| formula | symmetry | case | method | remark | result |
|---|---|---|---|---|---|
| Zr2InGa2 | P4/mbm | - | vdW-DF3-opt1 | - | D(E) averaged from about 0.4 eV below to about 0.4 eV above E_F 0.488 states/eV per atom |
| tetragonal Ti3MoCu2 | #123 | - | r2SCAN | - | D(E) averaged from about 0.4 eV below to about 0.4 eV above E_F 1.071 states/eV per atom; G_Hill 41.63 GPa; Young's modulus (Voigt–Reuss–Hill average) 114.2 GPa; elastic modulus C11 214.8 GPa; elastic modulus C12 128.5 GPa; elastic modulus C13 122.5 GPa |
| tetragonal VCo3Si5 | #119 | - | PBEsol | - | D(E) averaged from about 0.4 eV below to about 0.4 eV above E_F 0.372 states/eV per atom |
| cubic ScHfIrRh | #216 | neutral Ir-on-Hf antisite defect (IrHf), 32-atom simulation cell | r2SCAN+SOC | - | D(E) averaged from about 0.4 eV below to about 0.4 eV above E_F 0.573 states/eV per atom |
| Pd6S | P-31c | - | r2SCAN+SOC | - | D(E) averaged from about 0.4 eV below to about 0.4 eV above E_F 0.589 states/eV per atom |
| orthorhombic tin(II) sulfide | #38 | Al at the Sn position (AlSn) (4-fold site), with 4.17% aluminum | r2SCAN+rVV10 | - | D(E) averaged from about 0.4 eV below to about 0.4 eV above E_F 0.115 states/eV per atom |
| cubic Rh7Pt | #225 | Cu at the Pt position (CuPt), 1 in every 4 substituted | r2SCAN | - | D(E) averaged from about 0.4 eV below to about 0.4 eV above E_F 1.354 states/eV per atom |
| tetragonal Sc4Ru3Si | #123 | neutral O interstitial defect (O_i), 32-atom simulation cell | LDA | - | D(E) averaged from about 0.4 eV below to about 0.4 eV above E_F 0.519 states/eV per atom |
| LaY5Sb6 | C2/m | Sr substituting for Y (site 3 of 3), 1 in 15 | r2SCAN | - | D(E) averaged from about 0.4 eV below to about 0.4 eV above E_F 0.162 states/eV per atom |
| hexagonal Ca3CoIn3Sn2 | #189 | neutral vacancy on the Ca sublattice (VCa), 27-atom simulation cell | LDA | - | D(E) averaged from about 0.4 eV below to about 0.4 eV above E_F 0.589 states/eV per atom |
| Pd5AuIn2 | I4/mmm | - | LAK | doubtful | D(E) averaged from about 0.4 eV below to about 0.4 eV above E_F 0.397 states/eV per atom |
| CaZnSn | P63mc | In substituting for Sn, 1 in 8 | r2SCAN | - | D(E) averaged from about 0.4 eV below to about 0.4 eV above E_F 0.145 states/eV per atom |
| tetragonal Ca2AgAuPb4 | #115 | - | LDA | - | D(E) averaged from about 0.4 eV below to about 0.4 eV above E_F 0.475 states/eV per atom |
| hexagonal TiPdGe | #189 | Pb at the Pd position (PbPd), 1 in every 9 substituted | r2SCAN | - | D(E) averaged from about 0.4 eV below to about 0.4 eV above E_F 0.673 states/eV per atom |
| rhombohedral Zr2ZnGa3 | #166 | Hf at the Zr position (HfZr), 1 in every 8 substituted | PBEsol | - | D(E) averaged from about 0.4 eV below to about 0.4 eV above E_F 0.458 states/eV per atom |
| orthorhombic Sc4S3 | #65 | neutral vacancy on the Sc sublattice (VSc) (4-fold site), 28-atom simulation cell | PBEsol | - | D(E) averaged from about 0.4 eV below to about 0.4 eV above E_F 0.534 states/eV per atom |